Simulation summary

According to EAM (force field), CoCu in P-3m1 has an atomic volume of 11.5 Å³/atom.